First-principles data

PBE gives a neutral interstitial O atom (O$_{\mathrm{i}}$) in PtSn$_{4}$ (#15) (30-site supercell) an electronic DOS in a window of about ±0.4 eV centered on the Fermi energy of 0.334 states/eV per atom.
PBE predicts that NbSiC$_{2}$(11-20) (#160) (film thickness 9.6 Å) has a surface formation energy of 1.66 J/m^2.
r2SCAN predicts that MgHg$_{2}$(001) (#12) (film thickness 20.3 Å) (remark: doubtful: it includes the strain energy of another functional's geometry) has a surface formation energy of 0.62 J/m^2.
PBEsol gives a substitutional Si impurity at the P site (Si$_{\mathrm{P}}$) in ordered AlP$_{0.5}$Sb$_{0.5}$ (#156) (sublattice concentration 1/9) a computed largest spacing between adjacent energy levels near the Fermi level of 0.328 eV and a computed HOMO-LUMO energy gap ΔE$_{HL}$ of 0.000 eV.
PBEsol gives TiNbVTaO$_{8}$ (#6) an electronic DOS in a window of about ±0.4 eV centered on the Fermi energy of 0.411 states/eV per atom, a spin polarization P close to the Fermi level of 46.28 % and a maximum local spin moment of 1.741 μB.
LDA gives Pb$_{3}$STe$_{2}$(100) (#139) (film thickness 11.1 Å) (remark: doubtful: the gap is so narrow that the bands may be crossed or inverted) a computed smallest direct gap of 0.241 eV.
LDA gives a neutral O interstitial in AlSi2TaO8 (I-4m2) (24-atom cell) a computed largest spacing between adjacent energy levels near the Fermi level of 3.170 eV and a computed HOMO-LUMO energy gap ΔE$_{HL}$ of 3.170 eV.
PBE predicts that CsRb3K2Br6 (Cmmm) has a calculated density of 3.568 g/cc, a nearest-neighbor distance averaged over all atoms of 3.552 Å, a unit-cell parameter a of 5.919 Å, a cell parameter along the b axis of 17.78 Å, a c lattice constant of 8.375 Å and an average distance between Cs and its 8 nearest neighbours of 3.660 Å.
r2SCAN+SOC gives a substitutional Ag impurity at the Zn site (Ag$_{\mathrm{Zn}}$) in ZnSiSb$_{2}$ (#160) (sublattice concentration 1/7) an electronic DOS in a window of about ±0.4 eV centered on the Fermi energy of 0.233 states/eV per atom.
PBE gives neutral interstitial Ti (Ti$_{\mathrm{i}}$) in ordered Zr$_{0.25}$Ti$_{0.75}$O$_{2}$ (#21) (36-atom host supercell, chemical potentials taken from the elemental phases) a defect formation enthalpy ΔH$_{f}$ of -0.37 eV.
PBEsol gives L12 AuCu$_{3}$(111) (#221) (film thickness 4.3 Å) a WF of 5.11 eV.
rev-vdW-DF2 predicts that MoSeTe (#187) ((0001) biaxial strain, ε$_{∥}$ = -2.4%) has a unit-cell parameter a of 3.334 Å and a c lattice constant of 13.71 Å.
MS2 predicts that MnCuIn$_{4}$ (#97) (remark: not the ground state) has a magnetic moment per atom of 0.50 μB per atom.
PET-OMat-S (machine-learned potential) predicts that NaNbO$_{3}$(11-20) (#161) (film thickness 10.8 Å) has a surface formation energy of 0.75 J/m^2.
PBE+D3(BJ) gives Al4Se3S (P3m1) a unit-cell parameter a of 3.686 Å and a c lattice constant of 16.15 Å.
PBEsol predicts that ordered BiTe$_{0.5}$Se$_{0.5}$ (#166) has a unit-cell parameter a of 4.670 Å, a c lattice constant of 18.68 Å, a calculated density of 8.817 g/cc, a nearest-neighbor distance averaged over all atoms of 3.074 Å and a min. internuclear distance of 3.032 Å.
PBE predicts that BaIn$_{4}$Si$_{3}$ (#123) has a unit-cell parameter a of 4.700 Å and a c lattice constant of 9.537 Å.
PBE predicts that HfSSe (#156) has a computed smallest direct gap of 1.599 eV.
PBEsol predicts that a (0001)-cut slab of In (about 8 Å thick, with germanium in place of the outermost indium) has a WF of 4.58 eV.
PBE+D3 predicts that InGaSSe (R3m) has a directionally averaged hole effective mass (harmonic mean) of 0.247 m0.
PBE predicts that MnFe$_{6}$(001) (#12) (film thickness 5.6 Å) has a surface formation energy of 2.92 J/m^2.
r2SCAN+rVV10 gives neutral antisite W on the Ti sublattice (W$_{\mathrm{Ti}}$) (next to 3 Ti, 12 W and 1 Zr) in HfZrTi$_{2}$W$_{8}$ (#156) (36-site supercell) an electronic DOS in a window of about ±0.4 eV centered on the Fermi energy of 0.510 states/eV per atom.
LDA gives a neutral vacancy on the Mg sublattice (V$_{\mathrm{Mg}}$) in MgScB$_{4}$ (#47) (24-atom host supercell, chemical potentials taken from the elemental phases) (remark: doubtful: it includes the strain energy of another functional's geometry) a defect formation enthalpy ΔH$_{f}$ of 2.89 eV.
r2SCAN+D3(BJ) gives MoSSe (#8) a unit-cell parameter a of 11.21 Å, a cell parameter along the b axis of 6.473 Å, a c lattice constant of 6.609 Å, a calculated density of 5.976 g/cc, a nearest-neighbor distance averaged over all atoms of 2.441 Å and an angle between the a and c axes of the conventional cell of 106.3 deg.